First-principles data

1. a 2-atom Ti cluster on graphene, lowest heaped or upright form: r2SCAN+rVV10 shortest Ti-Ti distance within the cluster 2.42 Å, shortest distance to a surface C atom 2.42 Å, net Bader charge on the cluster 0.72 e, net Hirshfeld spin moment on the cluster 4.8 μB, adhesion energy against the free cluster frozen in this shape (positive if bound) 1.81 eV